DFT results

formula; space group; system; method; remark; ¹⁰⁷Ag dipolar hyperfine coupling T (A∥ = a_iso + 2T) [MHz]
β-Si3N4; P6_3/m; silver replacing silicon (Ag_Si), charge 0, spin 3/2, about Cs symmetry, nucleus: Ag with 4 N at 1.97 to 2.05 Å, part of the defect, 1.97 Å from the atom with the most spin; HSE06; "transition-metal guests' couplings missed their lab check; the orbital term is left out, and may be large"; -6.18